First-principles data

Within DFT-r2SCAN, VW2Ga2B4 (Immm, No. 71) is found to have a theoretical band gap of 0.00 eV.
Within DFT-r2SCAN, CaGa2N2 (R-3m, No. 166) is found to have a theoretical band gap of 1.72 eV.
TaPt2 (Cmcm, No. 63) was studied in DFT-r2SCAN, where its theoretical band gap equals 0.00 eV.
RhCuZn2Sb2 (I-42d, No. 122) was studied in DFT-HSE06, where its theoretical band gap equals 0.00 eV.
Within DFT-HSE06, (H3O)Ti2O3(HF)F3·2H2O (P21, No. 4) is found to have a theoretical band gap of 3.62 eV.
Within DD-RSH-CAM with spin-orbit coupling, Ba2AgInTe4 (I-42m) is found to have a theoretical band gap of 1.58 eV.
Within GW (G₀W₀@r2SCAN), RbAlF4 (P4/mbm) is found to have a theoretical band gap of 12.42 eV.
Within DFT-HSE06, Hf2Pt2SnGe (P-4m2, No. 115) is found to have a theoretical band gap of 1.35 eV.